First-principles data

Q: What does transition-state theory on r2SCAN+rVV10 give for TiI4 adsorbed on methylated a-SiO2 representing SiOCH, with surface densities of 2.8 nm⁻² for Si-CH3 and 1.4 nm⁻² for OH (1.45 nm² supercell, gas pressure 10 Pa) (remark: not checked against measurements; one patch of a glass that a learned potential made; the slab may have a lower form)?
A: The log10(equilibrium coverage) of the molecularly adsorbed species at 250 °C, as a fraction of sites and with reactions neglected is -8.6.

Q: What does transition-state theory on HSE06-D3(BJ)//r2SCAN+rVV10 give for tetrakis(dimethylamido)hafnium adsorbed on a full inhibitor layer of trimethoxy(propyl)silane (bound by Si(nPr)(OMe)3 + H* → SiC5H13O2* + CH4O; 2.5 per nm²) on amorphous HfO2 film surface with an areal OH density of 6.7/nm² (1.19 nm² supercell, gas pressure 10 Pa) (remark: not checked against measurements; one patch of a glass that a learned potential made; with estimated vibrations)?
A: The log10(equilibrium coverage) of the molecularly adsorbed species at 250 °C, as a fraction of sites and with reactions neglected is -9.4.

Q: What does transition-state theory on HSE06-D3(BJ)//r2SCAN+rVV10 give for RuO4 adsorbed on a full inhibitor layer of hexafluoroacetylacetone (enol) (bound by Hhfac + NH2* → C5HO2F6* + NH3; 1.7 per nm²) on amorphous Si3N4 with 4.3 NH2 and 4.3 NH per nm² (1.16 nm² cell, gas at 10 Pa) (remark: not checked against measurements; one patch of a glass that a learned potential made; the slab has a lower form; with estimated vibrations)?
A: The log10(equilibrium coverage) of the molecularly adsorbed species at 250 °C, as a fraction of sites and with reactions neglected is -8.7.

Task: estimate the transition-state theory on r2SCAN+rVV10 result for hexamethyldisilazane adsorbed on clean ruthenium (0001) surface (1.01 nm² supercell, gas pressure 10 Pa).
Answer: log10(equilibrium coverage) of the molecularly adsorbed species at 250 °C, as a fraction of sites and with reactions neglected -3.3

Task: estimate the transition-state theory on optB88-vdW//r2SCAN+rVV10 result for Mo(CO)6 adsorbed on a full inhibitor layer of butylamine (bound by BuNH2 + OH* → C4H10N* + H2O; 3.6 per nm²), less one molecule per cell, on amorphous Al2O3 with 7.2 OH per nm² (1.11 nm² cell, gas at 10 Pa) (remark: not checked against measurements; one patch of a glass that a learned potential made; the slab has a lower form; with estimated vibrations).
Answer: log10(equilibrium coverage) of the molecularly adsorbed species at 250 °C, as a fraction of sites and with reactions neglected -5.1

Task: estimate the transition-state theory on rev-vdW-DF2//r2SCAN+rVV10 result for bis(ethylcyclopentadienyl)ruthenium adsorbed on a full inhibitor layer of hexafluoroacetylacetone (enol) (bound by Hhfac → C5HO2F6* + ½ H2; 2.7 per nm²) on clean copper (111) surface (1.48 nm² supercell, gas pressure 10 Pa) (remark: not checked against measurements; the inhibitors move aside, over an unknown barrier; with estimated vibrations).
Answer: log10(equilibrium coverage) of the molecularly adsorbed species at 250 °C, as a fraction of sites and with reactions neglected -10.9

Task: estimate the transition-state theory on rev-vdW-DF2//r2SCAN+rVV10 result for SiH2I2 adsorbed on a full inhibitor layer of aniline (bound by aniline → C6H6N* + ½ H2; 4.5 per nm²), less one molecule per cell, on clean TiN(100) surface (1.78 nm² supercell, gas pressure 10 Pa) (remark: not checked against measurements; with estimated vibrations).
Answer: log10(equilibrium coverage) of the molecularly adsorbed species at 400 °C, as a fraction of sites and with reactions neglected -8.3

Task: estimate the transition-state theory on r2SCAN+rVV10 result for bis(cyclopentadienyl)dimethylhafnium adsorbed on a full inhibitor layer of butanal (bound by butanal → C4H7O* + ½ H2; 4.0 per nm²) on clean tungsten (110) surface (1.48 nm² supercell, gas pressure 10 Pa) (remark: not checked against measurements; with estimated vibrations).
Answer: log10(equilibrium coverage) of the molecularly adsorbed species at 250 °C, as a fraction of sites and with reactions neglected -9.8